Simulation summary

In2Au4SbBi [Fmmm, orthorhombic] by r2SCAN (remark: without LO-TO splitting) → maximum zone-center phonon frequency (no LO-TO splitting) 126 cm-1
MgCsSb [P4/nmm, tetragonal] by PET-OMAD-S (machine-learned potential) (remark: without LO-TO splitting) → maximum zone-center phonon frequency (no LO-TO splitting) 248 cm-1
Zn3Zr [Pm-3m, cubic] by PBEsol (remark: without LO-TO splitting) → maximum zone-center phonon frequency (no LO-TO splitting) 224 cm-1
In3BAsSb3 [Pm, monoclinic] by r2SCAN (remark: without LO-TO splitting) → maximum zone-center phonon frequency (no LO-TO splitting) 452 cm-1
RuLa2Ba [R3m, rhombohedral] by MACE-MPA-0 (machine-learned potential) (remark: without LO-TO splitting) → maximum zone-center phonon frequency (no LO-TO splitting) 124 cm-1
SiCl4 [I-42m, tetragonal], lattice parameters set to SiBr4 values by PET-MAD-S 1.6+D3(BJ) (machine-learned potential) (remark: without LO-TO splitting) → maximum zone-center phonon frequency (no LO-TO splitting) 582 cm-1
ordered Cd0.8Hg0.2S0.8Te0.2 [Imm2, orthorhombic], biaxially strained by -1% in the (001) plane by Stillinger-Weber (force field) (remark: without LO-TO splitting) → maximum zone-center phonon frequency (no LO-TO splitting) 377 cm-1
ScZn2LiSe4 [I-42m, tetragonal] by PET-OMat-S (machine-learned potential) (remark: without LO-TO splitting) → maximum zone-center phonon frequency (no LO-TO splitting) 329 cm-1